With r2SCAN, we obtain for Ga1 Mg1 Ru1 (space group Pmmm) a DOS near EF (about ±0.2 eV) of 0.560 states/eV per atom and a Fermi velocity averaged over the Fermi surface of 4.782 10⁵ m/s.

With WC, we obtain for LaCuO3 (space group R-3c) (-1.2% uniaxial strain along [0001]) a DOS near EF (about ±0.2 eV) of 0.277 states/eV per atom.

Calculations on Mg1 Si3 Sr1 (space group I4̄m2) with PBEsol yield a DOS near EF (about ±0.2 eV) of 0.298 states/eV per atom, a free-carrier plasma energy averaged over all directions of 4.727 eV, a Drude ħω_p (ab-plane component) of 4.869 eV, a Drude plasma energy ħω_p along the c axis of 4.427 eV, a ρ × λ (directional average) of 18.15 10⁻¹⁶ Ω m² and a basal-plane ρλ of 17.59 10⁻¹⁶ Ω m².

Calculations on TaNi6Ga (space group P4/mmm) with HISS yield a DOS near EF (about ±0.2 eV) of 0.127 states/eV per atom.